DFT results

Formula & System & Theory & Result \\
\hline
the reactant complex of the gas-phase ligand exchange NbI5 + AlCl3 → NbClI4 + AlCl2I & singlet & ωB97X-D3(BJ) & r(Al–I) for the bond made in the reaction 2.66 angstrom; Mayer bond order (MBO) of the Al–I bond created during the reaction 0.62 \\
an intermediate of the gas-phase ligand exchange HfI4 + AlH(CH3)2 → HfHI3 + Al(CH3)2I & singlet, with both the old and the new bonds & ωB97X-D3(BJ) & r(Al–I) for the bond made in the reaction 2.67 angstrom; Mayer bond order (MBO) of the Al–I bond created during the reaction 0.50 \\
product complex of the vapor-phase ligand redistribution TaI5 + Al(CH3)3 → Ta(CH3)I4 + Al(CH3)2I & in the singlet electronic state & ωB97X-D3(BJ) & r(Al–I) for the bond made in the reaction 2.64 angstrom; Mayer bond order (MBO) of the Al–I bond created during the reaction 0.59 \\
entrance-channel complex of the gas-phase NbI5 + AlH(CH3)2 → NbHI4 + Al(CH3)2I exchange reaction & in the singlet electronic state & ωB97X-D3(BJ) & r(Al–I) for the bond made in the reaction 2.84 angstrom; Mayer bond order (MBO) of the Al–I bond created during the reaction 0.34 \\
an intermediate of the gas-phase ligand exchange MoI4 + AlH3 → MoHI3 + AlH2I & triplet, with both the old and the new bonds, off the path & ωB97X-D3(BJ) & r(Al–I) for the bond made in the reaction 2.63 angstrom; Mayer bond order (MBO) of the Al–I bond created during the reaction 0.56 \\
gaseous AlI3 & - & PBE0-D3(BJ) & Al-I bond length (central atom to ligand) 2.451 angstrom; q_IAO of the central Al 0.47 e; net atomic charge of the central aluminum atom by Bader partitioning 2.15 e \\
the reactant complex of the gas-phase ligand exchange MoI4 + AlH(CH3)2 → MoHI3 + Al(CH3)2I & triplet & ωB97X-D3(BJ) & r(Al–I) for the bond made in the reaction 2.89 angstrom; Mayer bond order (MBO) of the Al–I bond created during the reaction 0.27 \\
intermediate in the gas-phase exchange of ligands between TiI4 and AlH(CH3)2 to give TiHI3 and Al(CH3)2I & singlet, with both the reactant and the product bonds & ωB97X-D3(BJ) & r(Al–I) for the bond made in the reaction 2.63 angstrom; Mayer bond order (MBO) of the Al–I bond created during the reaction 0.54 \\
the reactant complex of the gas-phase ligand exchange MoO2I2 + Al(CH3)2Cl → MoO2ClI + Al(CH3)2I & singlet & ωB97X-D3(BJ) & r(Al–I) for the bond made in the reaction 4.47 angstrom; Mayer bond order (MBO) of the Al–I bond created during the reaction 0.00 \\